With transition-state theory on optB88-vdW//r²SCAN+rVV10, we obtain for MoCl5 adsorbed on a full inhibitor layer of butyltrihydroxysilane (bound by Si(nBu)(OH)3 → SiC4H11O3* + ½ H2; 5.6 per nm²) on clean (100) surface of TiN (1.78 nm² surface unit cell, gas-phase pressure of 10 Pa) (remark: not checked against measurements; its electronic state is in doubt; the adsorbed precursor is ionized, so this holds only at about one per cell; with estimated vibrations) a log10(θ) at adsorption-desorption equilibrium for the intact molecule, 400 °C, reactions ignored of -6.8.
With optB88-vdW//rev-vdW-DF2, we obtain for the reaction MoO2Cl2* + SiH3* → MoO2Cl* + SiH3Cl* on Mo(321) (remark: the same calculation in rev-vdW-DF2 missed its lab check; only an estimate, as no saddle converged; further bonds break past the saddle) an activation barrier from reactants adsorbed at infinite separation of 1.69 eV.
Calculations on a hydroxyl's H at interstitial H (charge +1) in a-InGaZnO₄ (low density, 5.53 g/cc) with DFT-r2SCAN (remark: such values missed their lab check, which had only other elements; a learned potential made the glass; some sites aren't minima in HSE06; some sites include a lasting rearrangement of the glass) yield a ²H nuclear quadrupole coupling constant C_Q (mean absolute value, 32 sites) of 0.253 MHz, a lowest absolute value of C_Q(²H) across 32 sites of 0.126 MHz, a largest ²H NMR quadrupolar coupling magnitude C_Q in a set of 32 sites of 0.309 MHz, a 1σ spread in the magnitude of C_Q(²H) across 32 sites of 0.046 MHz, an avg. absolute ²H QCC (C_Q, 5 sites, attached O bonded to 1 Ga + 2 Zn) of 0.265 MHz and a size of the quadrupole coupling C_Q of ²H (mean over the 4 sites where its O is bonded to 2 In) of 0.256 MHz.
With LAK on r²SCAN geometries, we obtain for an O atom (bonded to 1 In and 2 Ga at 1.86 to 2.16 Å) in amorphous ternary oxide containing indium and gallium in a mole ratio of 1 to 2 (pristine structure from quench run 1) (remark: such values missed their lab check; a learned potential made the glass) an electric quadrupole coupling constant C_Q of the O-17 nucleus of 4.89 MHz.